PBEsol+DMFT run on WMoSi₃C₅ [R3m] finished: long-time d-shell moment in the paramagnet (maximum over sites) = 0.148 μB, largest instantaneous d-shell magnetic moment = 1.741 μB
HSE12 run on Nb₅Te₄ [I4/m] finished: near-Fermi-level density of states (DOS, window half-width ≈ 0.4 eV) = 0.389 states/eV per atom
PET-OMat-S (machine-learned potential) run on CaFeIrP₂ [I4̄m2], neutral vacancy on the P sublattice (V_P), 25-atom cell, μ_i = μ_i(pure element) finished: formation enthalpy = 2.38 eV
PET-OMAD-S (machine-learned potential) run on Y₅InGa₂ [Fmmm], Hg-on-In substitution (Hg_In), 1/4 substitution finished: substitution energy E_sub = 0.10 eV